Computed values

non-crystalline InGaZnO4, Ga atom (bonded to 4 O; 3.12 Å from the defect) at an O vacancy holding one H (charge +1; as H on metal; the missing O was bonded to 1 In, 2 Ga and 1 Zn; nearest metals Ga at 1.8 Å, Zn at 2.1 Å, In at 2.3 Å, Ga at 2.3 Å and Ga at 3.4 Å); LAK on r2SCAN geometries (remark: such values missed their lab check; a learned potential made the glass); ⁷¹Ga NMR quadrupolar coupling parameter C_Q: 18.5 MHz